{"compound": "aqueous cleavage of the Si-O bond of Si(CH3)3-OSi(OH)3 (a cluster model of a silylated oxide or low-k film) by water", "system": "neat H₂O, direct path not via an adduct, 3 added explicit H₂O", "method": "ωB97M-V/C-PCM//B3LYP-D4", "remark": "this method missed its lab check; the change with temperature is unreliable", "log10 k (Eyring, per bond, k in s⁻¹, 80 °C, pure water)": -11.8, "log10 k (Eyring, per bond, k in s⁻¹, 160 °C, pure water)": -8.7}
{"compound": "aqueous cleavage of the Si-O bond of Si(OH)2-O in the ring Si(OH)2O(Si(OH)2O) (a cluster model of strained SiO2) by OH⁻", "system": "3 added explicit waters, c(etchant) = 1 mol/L, along the associative path", "method": "r²SCAN-D4/SMD//B3LYP-D4", "remark": "this method missed its lab check; the change with temperature is unreliable", "log₁₀(k_TST/s⁻¹) per bond (80 °C, [etchant] = 1 M)": 7.4}
{"compound": "aqueous cleavage of the Ge-S bond of Ge(OH)3-SGeH3 (a cluster model of sulfur-passivated germanium) by HCl", "system": "associative route in 1 M pre-associated etchant with 3 extra explicit solvent waters", "method": "r²SCAN-D4/SMD//B3LYP-D4", "remark": "this method missed its lab check; the change with temperature is unreliable", "base-10 logarithm of the per-bond Eyring rate in s⁻¹ at 80 °C and a pre-associated etchant concentration of 1 mol L⁻¹": 0.9}
{"compound": "H3O⁺-mediated Ga–N bond hydrolysis in Ga(OH)2(H2O)–NHGa(OH)2(H2O) (GaN cluster model) in aqueous solution", "system": "3 extra explicit H2O, [etchant] = 1 M, hydrolysis pathway", "method": "ωB97M-V/C-PCM//B3LYP-D4", "remark": "this method missed its lab check; the change with temperature is unreliable; the metal has fewer neighbors than in many solids, so may react far more easily than its film; the metal may hold too few waters; ωB97M-V's barriers on metals are below measured ones; forms with a further bridge, which can be much lower, were left out", "log₁₀(k_TST/s⁻¹) per bond (80 °C, [etchant] = 1 M)": 4.4, "log₁₀(k_TST/s⁻¹) per bond (160 °C, [etchant] = 1 M)": 5.3}
{"compound": "aqueous germanium–germanium bond oxidation in the Ge(GeH3)(OH)2–GeH3 cluster model of Ge with peracetic acid as the oxidant", "system": "explicit solvation by 3 extra waters, 1 molar etchant, oxidation in more than one elementary step", "method": "LC-ωPBE-D3(BJ)/SMD//B3LYP-D4", "remark": "this method missed its lab check; the change with temperature is unreliable; ωB97M-V's barriers for Ge and SiGe are far above those from measured etch rates", "log₁₀(k_TST/s⁻¹) per bond (80 °C, [etchant] = 1 M)": -9.1}
{"compound": "Ge-Si bond breaking by F⁻(aq) in SiGe modeled as a GeH(SiH3)2-SiH3 cluster", "system": "1 M etchant, +3 explicit H2O, direct reaction, no adduct formed", "method": "LC-ωPBE-D3(BJ)/SMD//B3LYP-D4", "remark": "this method missed its lab check; the change with temperature is unreliable; ωB97M-V's barriers for Ge and SiGe are far above those from measured etch rates", "log₁₀(k_TST/s⁻¹) per bond (80 °C, [etchant] = 1 M)": -17.1}
{"compound": "neutral Ga–As bond hydrolysis in Ga(OH)2(H2O)–AsH2 (GaAs cluster model) in water", "system": "no further explicit waters, etchant at 1 mol/L, hydrolysis", "method": "r²SCAN-D4/SMD//B3LYP-D4", "remark": "this method missed its lab check; the change with temperature is unreliable; the metal has fewer neighbors than in many solids, so may react far more easily than its film; the metal may hold too few waters; ωB97M-V's barriers on metals are below measured ones", "log10 k (Eyring, per bond, k in s⁻¹, 80 °C, pure water)": 0.7, "log10 k (Eyring, per bond, k in s⁻¹, 160 °C, pure water)": 2.0}
{"compound": "P-O acid hydrolysis in PO(OH)2-OPO(OH)2 (cluster model of PSG, etchant: H3O⁺, solvent: water)", "system": "3 added explicit waters, c(etchant) = 1 mol/L, along the associative path", "method": "ωB97M-V/C-PCM//B3LYP-D4", "remark": "this method missed its lab check; the change with temperature is unreliable; probably too high, as the hydronium must stay beside the bond", "log₁₀(k_TST/s⁻¹) per bond (80 °C, [etchant] = 1 M)": -0.4, "log₁₀(k_TST/s⁻¹) per bond (160 °C, [etchant] = 1 M)": 0.1}